MgNbC₂O₅ in C2/m by r²SCAN+rVV10 → static dielectric constant 12.0